{"formula": "STeZn2", "sg": "I-42d, tetragonal", "case": "temperature: 600, bands: hse06, carriers: holes, doping: 19", "xc": "phonons at Γ and the response to a field (r2SCAN)", "zero-frequency dielectric constant ε(0) given to AMSET": 10.0, "effective phonon energy for polar optical scattering [meV]": 33}
{"formula": "KAlSb4", "sg": "Pnma", "xc": "phonons at Γ and the response to a field (r2SCAN)", "zero-frequency dielectric constant ε(0) given to AMSET": 12.8, "effective phonon energy for polar optical scattering [meV]": 15}
{"formula": "Bi2OS2", "sg": "P4/nmm, tetragonal", "case": "temperature: 300, carriers: electrons, doping: 19", "xc": "phonons at Γ and the response to a field (r2SCAN+rVV10)", "zero-frequency dielectric constant ε(0) given to AMSET": 135.9, "effective phonon energy for polar optical scattering [meV]": 31}
{"formula": "CuCdGaS3", "sg": "Cc", "case": "temperature: 600, bands: hse06, carriers: holes, doping: 19", "xc": "phonons at Γ and the response to a field (r2SCAN+rVV10)", "zero-frequency dielectric constant ε(0) given to AMSET": 10.0, "effective phonon energy for polar optical scattering [meV]": 34}
{"formula": "ZB gallium arsenide", "xc": "phonons at Γ and the response to a field (r2SCAN+rVV10)", "zero-frequency dielectric constant ε(0) given to AMSET": 13.4, "effective phonon energy for polar optical scattering [meV]": 36}
{"formula": "orthorhombic distrontium silicide", "xc": "phonons at Γ and the response to a field (r2SCAN)", "zero-frequency dielectric constant ε(0) given to AMSET": 25.0, "effective phonon energy for polar optical scattering [meV]": 25}
{"formula": "GaNO2Zn2", "sg": "Cmc21, orthorhombic", "xc": "phonons at Γ and the response to a field (r2SCAN)", "zero-frequency dielectric constant ε(0) given to AMSET": 9.7, "effective phonon energy for polar optical scattering [meV]": 71}
{"formula": "MgZn4Te5", "sg": "I-4", "case": "temperature: 600, bands: hse06, carriers: electrons, doping: 19", "xc": "phonons at Γ and the response to a field (r2SCAN+rVV10)", "zero-frequency dielectric constant ε(0) given to AMSET": 9.6, "effective phonon energy for polar optical scattering [meV]": 27}
{"formula": "La2MgNiO6", "sg": "R-3, rhombohedral", "xc": "phonons at Γ and the response to a field (r2SCAN+U)", "zero-frequency dielectric constant ε(0) given to AMSET": 23.2, "effective phonon energy for polar optical scattering [meV]": 50}
{"formula": "CuGaGeTe4", "sg": "I-4, tetragonal", "xc": "phonons at Γ and the response to a field (r2SCAN)", "zero-frequency dielectric constant ε(0) given to AMSET": 14.9, "effective phonon energy for polar optical scattering [meV]": 20}
{"formula": "Cu2MgSiSe2S2", "sg": "Pmn21", "case": "temperature: 600, bands: hse06, carriers: holes, doping: 19", "xc": "phonons at Γ and the response to a field (r2SCAN)", "zero-frequency dielectric constant ε(0) given to AMSET": 8.6, "effective phonon energy for polar optical scattering [meV]": 39}
{"formula": "rhombohedral Bi2Te3", "sg": "R-3m", "case": "temperature: 300, bands: hse06, carriers: holes, doping: 19", "xc": "phonons at Γ and the response to a field (r2SCAN+D4)", "zero-frequency dielectric constant ε(0) given to AMSET": 73.4, "effective phonon energy for polar optical scattering [meV]": 16}
{"formula": "BiO3Sr", "sg": "P21/c, monoclinic", "case": "temperature: 300, bands: hse06, carriers: holes, doping: 19", "xc": "phonons at Γ and the response to a field (r2SCAN)", "zero-frequency dielectric constant ε(0) given to AMSET": 30.6, "effective phonon energy for polar optical scattering [meV]": 44}
{"formula": "orthorhombic BeSiN2", "sg": "Pna21", "xc": "phonons at Γ and the response to a field (r2SCAN)", "zero-frequency dielectric constant ε(0) given to AMSET": 8.5, "effective phonon energy for polar optical scattering [meV]": 126}
{"formula": "Br3RhTe6", "sg": "R-3c, rhombohedral", "xc": "phonons at Γ and the response to a field (r2SCAN+rVV10)", "zero-frequency dielectric constant ε(0) given to AMSET": 22.1, "effective phonon energy for polar optical scattering [meV]": 15}
{"formula": "InS4Sb", "sg": "P2/m, monoclinic", "xc": "phonons at Γ and the response to a field (r2SCAN+rVV10)", "zero-frequency dielectric constant ε(0) given to AMSET": 14.4, "effective phonon energy for polar optical scattering [meV]": 37}
{"formula": "chalcopyrite copper gallium sulfide", "case": "temperature: 600, bands: hse06, carriers: electrons, doping: 19", "xc": "phonons at Γ and the response to a field (r2SCAN+rVV10)", "zero-frequency dielectric constant ε(0) given to AMSET": 9.6, "effective phonon energy for polar optical scattering [meV]": 41}
{"formula": "spinel mercury indium sulfide", "xc": "phonons at Γ and the response to a field (r2SCAN+rVV10)", "zero-frequency dielectric constant ε(0) given to AMSET": 17.2, "effective phonon energy for polar optical scattering [meV]": 26}
{"formula": "HgTe3Zn2", "sg": "Cc, monoclinic", "xc": "phonons at Γ and the response to a field (r2SCAN)", "zero-frequency dielectric constant ε(0) given to AMSET": 13.9, "effective phonon energy for polar optical scattering [meV]": 16}
{"formula": "chalcopyrite MgSb2Sn", "xc": "phonons at Γ and the response to a field (r2SCAN+rVV10)", "zero-frequency dielectric constant ε(0) given to AMSET": 13.6, "effective phonon energy for polar optical scattering [meV]": 24}
{"formula": "AgCuCdSiTe4", "sg": "I-4", "xc": "phonons at Γ and the response to a field (r2SCAN)", "zero-frequency dielectric constant ε(0) given to AMSET": 12.6, "effective phonon energy for polar optical scattering [meV]": 18}
{"formula": "AuNa2Sb", "sg": "Cmcm, orthorhombic", "case": "temperature: 600, bands: hse06, carriers: holes, doping: 19", "xc": "phonons at Γ and the response to a field (r2SCAN)", "zero-frequency dielectric constant ε(0) given to AMSET": 20.7, "effective phonon energy for polar optical scattering [meV]": 17}
{"formula": "GaLiSTe", "sg": "I212121, orthorhombic", "xc": "phonons at Γ and the response to a field (r2SCAN+rVV10)", "zero-frequency dielectric constant ε(0) given to AMSET": 8.7, "effective phonon energy for polar optical scattering [meV]": 38}
{"formula": "Cd2MgTe3", "sg": "Cc, monoclinic", "xc": "phonons at Γ and the response to a field (r2SCAN+rVV10)", "zero-frequency dielectric constant ε(0) given to AMSET": 9.2, "effective phonon energy for polar optical scattering [meV]": 22}